the study of a defect (r2SCAN+rVV10, against HSE06's band edges) predicts that Ni at the Cu position (Ni_Cu) in tetragonal copper aluminum telluride (space group I-42d) has an E_f(defect) at EF = (EV + EC)/2 for the most favorable chemical potentials of 0.76 eV.
the study of a defect (r2SCAN+rVV10, against HSE06's band edges, with one trapped carrier's self-interaction removed) gives S at the Cl position (S_Cl) in trigonal Si2PNCl2 (space group P3) an E_f(defect) at EF = (EV + EC)/2 for the most favorable chemical potentials of 0.71 eV.
the study of a defect (r2SCAN, against HSE06's band edges, with one trapped carrier's self-interaction removed) gives Ca at the La position (Ca_La) in orthorhombic La2SnO5 (space group Pnma) an E_f(defect) at EF = (EV + EC)/2 for the most favorable chemical potentials of 0.83 eV.
the study of a defect (r2SCAN, against HSE06's band edges) gives Si at the Ga position (Si_Ga) in tetragonal In2GaAlAs4 (space group I-4) an E_f(defect) at EF = (EV + EC)/2 for the most favorable chemical potentials of 0.11 eV.
the study of a defect (r2SCAN, against HSE06's band edges, with one trapped carrier's self-interaction removed) predicts that K at the Ba position (K_Ba) in trigonal Ba2GaNbO6 (space group P-3m1) has an E_f(defect) at EF = (EV + EC)/2 for the most favorable chemical potentials of -0.01 eV.
the study of a defect (r2SCAN+rVV10, against HSE06's band edges) predicts that interstitial H in WBS3 (space group R3m) has an E_f(defect) at EF = (EV + EC)/2 for the most favorable chemical potentials of 2.36 eV.
the study of a defect (r2SCAN+rVV10, against HSE06's band edges) predicts that C on N's site in w-BN (space group P63mc) has an E_f(defect) at EF = (EV + EC)/2 for the most favorable chemical potentials of 0.22 eV.
the study of a defect (r2SCAN, against HSE06's band edges) predicts that Cr at the Au position (Cr_Au) in rhombohedral Au3ScO6 (space group R-3m) has an E_f(defect) at EF = (EV + EC)/2 for the most favorable chemical potentials of 2.76 eV.